Simulation summary

Within r2SCAN+rVV10, a random substitutional alloy of CdxGe1−xTe (x = 0.743) in F-43m (remark: The cell didn't keep the structure that is given, since its atoms moved up to 1.1 Å from their sites, so its values are those of a distorted form) is found to have an E_form of -0.3 eV per atom.
Within r2SCAN, ordered Ga0.5Al0.5P in P-4m2 is found to have an E_form of -0.6 eV per atom.
Within r2SCAN, TaCoP in Pnma is found to have an E_form of -0.8 eV per atom.
Within r2SCAN+rVV10, a random substitutional alloy of MgxZn1−xTe (x = 0.244) in F-43m is found to have an E_form of -0.6 eV per atom.
Within r2SCAN, a random substitutional alloy of ZnO1−xSx (x = 0.031) in F-43m is found to have an E_form of -1.6 eV per atom.
Within r2SCAN+rVV10, a random alloy of Pt0.75Mo0.25Se2 in P-3m1 is found to have an E_form of -0.4 eV per atom.
Within r2SCAN, LaFe2AsN in Cmcm is found to have an E_form of -0.8 eV per atom.
Within r2SCAN+rVV10, KHg2NpBr8 in P-1 is found to have an E_form of -1.2 eV per atom.